Computed values

At the DFT (PBEsol) level, RbKLi2Se2 (No. 99) (ε_biax = -1.5% in the (110) plane) (remark: without LO-TO splitting) shows a top zone-centre optical mode of 369 cm-1. According to DFT (PBEsol), TiNbMoSi5 (No. 123) (remark: without LO-TO splitting) has a top zone-centre optical mode of 350 cm-1. At the r2SCAN meta-GGA level, HfTi5Mo2Ga4 (C2/m) (+2.4% biaxial strain in the (001) plane, other dimensions held) (remark: without LO-TO splitting) shows a top zone-centre optical mode of 282 cm-1. At the MACE-MPA-0 (machine-learned potential) level, Hf3PtS7Te (No. 160) (remark: without LO-TO splitting) shows a top zone-centre optical mode of 316 cm-1. According to HSE06 hybrid DFT, YPdP (No. 194) (same cell size and shape as LaPdP) (remark: without LO-TO splitting) has a top zone-centre optical mode of 240 cm-1. According to DFT (PBEsol), In2GaAlAs3P (No. 8) (remark: without LO-TO splitting) has a top zone-centre optical mode of 348 cm-1. According to SevenNet-l3i5 (machine-learned potential), BeZnCdTe3 (Cc) (remark: without LO-TO splitting) has a top zone-centre optical mode of 379 cm-1. According to MACE-MPA-0 (machine-learned potential), Rb2InScS4 (No. 10) (remark: without LO-TO splitting) has a top zone-centre optical mode of 285 cm-1. At the GFN1-xTB (tight binding) level, ordered Sn0.5Ge0.5 (No. 156) (ε_biax = +1.5% in the (11-20) plane) (remark: without LO-TO splitting) shows a top zone-centre optical mode of 257 cm-1. At the r2SCAN meta-GGA level, Au3Ag2In (No. 187) (remark: without LO-TO splitting) shows a top zone-centre optical mode of 158 cm-1. According to PET-OMat-S+D3(BJ) (machine-learned potential), Na2InRhCl6 (R3) (on the lattice of Na2LiRhCl6) (remark: without LO-TO splitting) has a top zone-centre optical mode of 266 cm-1. At the DFT (PBEsol) level, rocksaline MgMoN2 (remark: without LO-TO splitting) shows a top zone-centre optical mode of 781 cm-1.